Calculated properties

Pt2Pd4In (C2/m), (110) surface, 10.7 Å film; HSE06 hybrid DFT; density of electronic states g(E) within roughly 0.2 eV on either side of the Fermi level 0.630 states/eV per atom
Ga5N2As2Sb (11-20) (R3m), t_film = 3.7 Å; TM; calculated band gap 1.74 eV
CaRuGa2 (R-3m), Ag substituting for Ru, 1 in 8; r2SCAN meta-GGA; lattice parameter a 4.231 angstrom; lattice parameter c 15.69 angstrom; ⟨dNN⟩ (dopant site, 6-fold coordination) 2.621 angstrom; relative change in volume per atom 1.082 %
SnSb3Te6 (Cm), 2D sheet, 2-layer-thick film; r²SCAN+D3(BJ); density of electronic states g(E) within roughly 0.2 eV on either side of the Fermi level 0.338 states/eV per atom
Ta3Nb5 (P4/mmm), (110) surface, 4.6 Å film; PBEsol+DMFT; calculated band gap 0.00 eV
AlCu3Ni (11-20) (R3m), t_film = 7.8 Å; r2SCAN meta-GGA (remark: doubtful); vacuum work function 4.45 eV
Sn5Te7 (P-3m1), Br substituting for Te (site 1 of 4), 1 in 21; rVV10; energy of substitution -1.30 eV
lithium arsenide (Li3As) (P6_3/mmc), (0001) face, t_film = 3.9 Å; DFT (PBEsol); surface energy 0.51 J/m²
CaKSbI6 (11-20) (P312), t_film = 15.7 Å; HSE06 hybrid DFT; VBM depth below vacuum 6.80 eV
Ag13Pd3 (Amm2), zinc substituting for palladium (next to 11 Ag and 1 Pd), 1/6 substitution; DFT (PBEsol); density of electronic states g(E) within roughly 0.4 eV on either side of the Fermi level 0.275 states/eV per atom
AsP5 (Cm); r²SCAN-L; hole conductivity effective mass (directional harmonic mean) 0.492 mₑ
NiVGe (001) (P2_1/m), t_film = 13.4 Å; DFT-LDA; vacuum work function 4.69 eV
InAgZr2 (P4/mmm), neutral interstitial oxygen atom, 32-atom supercell, elemental reference states; HSE06 hybrid DFT (remark: doubtful: it includes the strain energy of another functional's geometry); formation enthalpy -3.50 eV
InIrSc2O8 (Cmmm), neutral iridium-on-scandium antisite defect, supercell of 24 atoms; r2SCAN meta-GGA; average outward relaxation of the first-neighbor shell around the defect -0.127 angstrom; largest displacement magnitude among host-lattice atoms 0.185 angstrom
Ge2As2Te5 (P-3m1); MGGAC; calculated largest spacing between adjacent energy levels near the Fermi level 0.296 eV; calculated E_LUMO − E_HOMO 0.296 eV
HfSc2Mg (110) (P4/mmm), t_film = 11.3 Å; rev-vdW-DF2 (remark: doubtful: it includes the strain energy of another functional's geometry); surface energy 1.36 J/m²